| formula | system | method | remark | result |
|---|---|---|---|---|
| CHCHC(O)CHCHC(ads) → CCHCHC(O)CHC(ads) + H(ads) on the Mo(110) surface | - | harmonic transition-state theory on optB88-vdW//rev-vdW-DF2 | the same calculation in rev-vdW-DF2 missed its lab check on barriers | log10 of the rate constant of the forward reaction in s⁻¹ at 200 °C 6.3; log10 of the rate constant of the forward reaction in s⁻¹ at 300 °C 7.6; log10 of the rate constant of the forward reaction in s⁻¹ at 400 °C 8.4; log10 of the reverse rate coefficient in s⁻¹ per surface site at 300 °C, for unit coverages of the reacting species 5.0 |
| reaction chd* → cyclo[CH2CHCHCHCHCH]* + H* on Al-terminated Al3Ti(110) | chd: 1,3-cyclohexadiene | harmonic transition-state theory on RPBE//rev-vdW-DF2 | the reactant is unbound in this method, so this means little | log10 of the rate constant of the forward reaction in s⁻¹ at 200 °C 3.5; log10 of the rate constant of the forward reaction in s⁻¹ at 300 °C 5.1; log10 of the rate constant of the forward reaction in s⁻¹ at 400 °C 6.3 |